Computed values

crystal & space group & case & experiment & functional & remark & result \\
\hline
B2 TiOs & Pm-3m & - & - & DFT (PBEsol) & - & near-Fermi-level density of states (DOS, window half-width ≈ 0.4 eV) 0.221 states/eV per atom; Drude plasma energy ħω_p averaged over directions 4.641 eV; orientation-averaged ρλ product 18.23 10⁻¹⁶ Ω m² \\
FeB-type TiSi & Pnma & (001) surface, 5.0 Å film & - & PBE+D2 & - & near-Fermi-level density of states (DOS, window half-width ≈ 0.2 eV) 1.248 states/eV per atom \\
tetragonal palladium(II) fluoride & - & (100) surface plane, 4.8 Å film & - & DFT (PBEsol) & - & near-Fermi-level density of states (DOS, window half-width ≈ 0.2 eV) 0.903 states/eV per atom \\
LiAgIn$_{2}$Te$_{4}$ & I-4 & Cd on the Li site (Cd$_{Li}$), 1 in 4 & - & PBEsol+D3(BJ) & doubtful: it includes the strain energy of another functional's geometry & ΔE$_{sub}$ 1.87 eV \\
Li$_{2}$VMoO$_{4}$ & C2/m & (010) surface plane, 6.9 Å film & - & DFT (PBEsol) & - & E$_{vac}$ − E$_{F}$ 3.20 eV \\
TiTaGe2Si2 & F222 & (110) surface, 6.3 Å film & - & r2SCAN meta-GGA & - & average nearest-neighbour interatomic distance 2.463 Å; separation of the film's two opposite outermost atomic planes 6.003 Å; shortest interatomic distance d$_{min}$ 2.421 Å \\
zincblende titanium carbide & - & neutral H in an interstitial position (H$_{i}$), 32-atom cell, Ti-rich & - & MACE-MPA-0 (machine-learned potential) & - & defect formation energy -0.26 eV \\
Zr2CSe & R-3m & (11-20) surface, 3.5 Å film & - & DFT (PBE) & - & E$_{vac}$ − E$_{F}$ 3.32 eV \\
HgAl2Se4 & I41/amd & - & - & DFT (PBE) & - & cell parameter a 7.778 Å; unit-cell edge length c 11.00 Å \\
Ge$_{2}$Sb$_{2}$S$_{5}$ & P-3m1 & two-dimensional crystal, 1 layer & - & DFT-LDA & - & cleavage energy E$_{cl}$ 0.20 J/m^2 \\
Pb$_{5}$Se$_{4}$Te & C2/m & (110) surface plane, 8.2 Å film & - & HSE06 hybrid DFT & - & calculated energy gap 1.44 eV \\
GaAl2As3 & I-4m2 & (100) surface, 10.1 Å film & - & HSE06 hybrid DFT & - & calculated direct gap E$_{g}$,dir 1.893 eV \\
Mo4S3Se5 & Pm & - & - & rev-vdW-DF2 & - & heat of formation -0.81 eV atom⁻¹ \\
MgGaN & P4/nmm & - & - & SevenNet-l3i5 (machine-learned potential) & without LO-TO splitting & top zone-centre optical mode 430 1/cm \\
In$_{6}$P$_{3}$As$_{2}$Sb & P-4m2 & neutral As on the In site (As$_{In}$) (site 1 of 3), 24-atom cell, from the pure elements & - & DFT-LDA & doubtful: it includes the strain energy of another functional's geometry & defect formation energy 1.82 eV \\
SiGeN$_{2}$O & Cc & - & - & DFT-LDA & doubtful: it includes the strain energy of another functional's geometry & mixing enthalpy with respect to Cmc21 Ge$_{2}$N$_{2}$O and Cmc21 Si$_{2}$N$_{2}$O 0.275 meV/atom \\
rock-salt AgCl & Fm-3m & (001) surface, 8.2 Å film & bulk AgCl (Fm-3m): smallest direct gap = 5.15 eV (single crystal, direct transition at zone centre) & DFT-LDA & - & calculated direct gap E$_{g}$,dir 2.397 eV \\
Ni$_{4}$AgCuIn$_{2}$ & Pm & - & - & r2SCAN meta-GGA & - & near-Fermi-level density of states (DOS, window half-width ≈ 0.4 eV) 0.588 states/eV per atom \\
Ga$_{5}$P$_{2}$As$_{3}$ & Imm2 & (100) surface plane, 7.9 Å film & - & MACE-MPA-0 (machine-learned potential) & - & specific surface energy 0.61 J/m^2 \\
GaAlAs2 & P3m1 & (11-20) surface, 4.0 Å film & - & HSE06@PBE & - & calculated energy gap 2.61 eV \\
TaNb$_{2}$C$_{3}$ & Immm & - & - & DFT (PBE) & - & near-Fermi-level density of states (DOS, window half-width ≈ 0.2 eV) 0.340 states/eV per atom \\
Zn$_{2}$SSe & P-4m2 & neutral Se on the S site (Se$_{S}$), under +3% of biaxial strain in the (001) plane, 32-atom cell, from the pure elements & - & PET-OMat-S (machine-learned potential) & - & defect formation energy 0.14 eV \\
ScLuO$_{3}$ & C2/m & (001) surface plane, 17.6 Å film & - & PW91 & - & CBM depth below vacuum 2.37 eV \\
CuAl2-type Zr$_{2}$Fe & - & (101) surface plane, 4.2 Å film & - & DFT (PBEsol) & - & specific surface energy 1.90 J/m^2 \\
In$_{2}$Ga$_{2}$AlP$_{5}$ & R3m & (11-20) surface plane, 6.0 Å film & - & DFT (PBEsol) & - & CBM depth below vacuum 4.93 eV \\
Ni$_{2}$Ge$_{3}$ & P-3m1 & (10-10) surface plane, 10.5 Å film & - & WC & doubtful: it includes the strain energy of another functional's geometry & specific surface energy 1.30 J/m^2 \\
ScRu$_{3}$C & Pm-3m & - & - & DFT (PBE) & doubtful & near-Fermi-level density of states (DOS, window half-width ≈ 0.4 eV) 0.693 states/eV per atom \\
Hf2ZrGeO8 & P2/m & neutral Zr-on-Hf antisite, 24-atom cell, from the pure elements & - & MACE-MPA-0 (machine-learned potential) & - & defect formation energy 0.67 eV \\
NaCdSb & Pnma & neutral vacant Na site (Va$_{Na}$), 24-atom cell, from the pure elements & - & MACE-MPA-0+D3(BJ) (machine-learned potential) & - & defect formation energy 1.40 eV \\
Ta (tantalum) & - & (110)-cut slab, about 9 Å thick, with Ti for the outermost Ta & - & DFT (PBEsol) & - & near-Fermi-level density of states (DOS, window half-width ≈ 0.2 eV) 1.688 states/eV per atom; spin polarisation of the electronic states near the Fermi level 3.92 %; largest single-site spin moment (m$_{max}$) 0.980 Bohr magnetons \\
ZnSiN$_{2}$ (zinc silicon nitride) & R-3m & neutral Si on the Zn site (Si$_{Zn}$), 28-atom cell, from the pure elements & - & PET-OMat-S (machine-learned potential) & - & defect formation energy 1.79 eV \\
alpha-quartz GeO2 & P3221 & - & band gap = 6.6 eV (hexagonal, quartz type) & DFT (PBEsol) & - & calculated largest gap near E$_{F}$ 3.366 eV; calculated E$_{gap}$ (HOMO-LUMO) 3.366 eV \\